Simulation summary

When CsKMoOF5 in Imm2 is calculated with HSE06, the magnetic moment per atom is 0.11 μB per atom.